When Sn$_6$Te$_4$S$_5$ [P1, No. 1] is calculated with OFR2 (remark: doubtful: it includes the strain energy of another functional's geometry), the excess enthalpy over a mechanical mixture of R-3m Sn$_2$Te$_3$ and R-3m Sn$_2$S$_3$ is 27.24 meV/atom.